When LaThTe in I4/mmm is calculated with r2SCAN+rVV10, the net magnetization is 0.00 μB per atom.
We ran r2SCAN meta-GGA on Cs3Tl(TeO3)2 in P3 and found that its V/N is 25.5 Å³ per atom.
When KSnP in R3m is calculated with the Wannier-Mott model (on r2SCAN's masses and permittivity), the a_exc (Wannier-Mott) is 37.3 angstrom and the exciton binding energy in the hydrogenic Wannier model is 0.025 eV.
When BiInTeSe2 in P63mc is calculated with HSE06+D3, the V/N is 27.3 Å³ per atom.
When NiGa in P6/mmm is calculated with r2SCAN meta-GGA, the phonon-limited resistivity at 300 K along the most conductive direction (r2SCAN) is 2.88 uOhm cm, the ratio of the largest to the smallest principal resistivity calculated with r2SCAN is 8.87, the r2SCAN electron-phonon resistivity at 77 K in the Ziman approximation is 0.99 uOhm cm, the temperature coefficient of resistivity (TCR) due to electron-phonon scattering at 300 K, calculated with r2SCAN is 0.37 % per K, the electron mean free time in the Drude model at 300 K is 22.1 fs and the plasma energy ħω_p (r2SCAN) is 5.61 eV.
When Ti2O3(C2O4) in P-1 is calculated with r2SCAN+rVV10, the ρ is 3.20 g/cm3, the formation energy with respect to competing phases is 99 meV/atom and the cohesive energy is 6.42 eV per atom.
When InGeI4F2 in P3 is calculated with r2SCAN+rVV10, the net magnetization is 0.00 μB per atom.
We ran r2SCAN meta-GGA on NaBP2O7 in Pcca and found that its ρ is 2.22 g/cm3, its formation energy with respect to competing phases is 36 meV/atom and its cohesive energy is 5.49 eV per atom.
When YbCd2 in P6/mmm is calculated with r2SCAN meta-GGA, the ρ_ph(300 K) along the most conductive axis is 17.47 uOhm cm, the ratio of the largest to the smallest principal resistivity is 1.48, the r2SCAN electron-phonon resistivity at 77 K in the Ziman approximation is 5.16 uOhm cm, the temperature coefficient of resistivity (TCR) due to electron-phonon scattering at 300 K, calculated with r2SCAN is 0.339 % per K, the Drude relaxation time at 300 K (r2SCAN) is 11.6 fs and the plasma energy ħω_p (r2SCAN) is 4.35 eV.
When CsRhS2 in R3m is calculated with DFT (PBE), the ρ is 5.45 g/cm3, the formation energy with respect to competing phases is 22 meV/atom and the cohesive energy is 3.83 eV per atom.
We ran r2SCAN meta-GGA on Ca2GeSi in Amm2 and found that its V/N is 24.1 Å³ per atom.
We ran HSE06+D3 on strontium disulfide in I4/mcm and found that its formation energy is -1.68 eV per atom.
We ran r2SCAN, of the electrons alone, at long wavelengths on Li2HfWO6 in R3 and found that its refractive index is 2.174 and its Δn is 0.028.
We ran r2SCAN meta-GGA on ScCuBe4 in P6/mmm and found that its ρ is 3.64 g/cm3, its formation energy with respect to competing phases is -1 meV/atom, its cohesive energy is 4.07 eV per atom and its DOS at the Fermi level is 0.32 per eV per atom.
We ran r2SCAN meta-GGA on LiMgPtAs in F-43m and found that its calculated band gap E_g is 0.00 eV.
When InGaTe2 in R3m is calculated with r2SCAN meta-GGA, the formation energy is -0.44 eV per atom.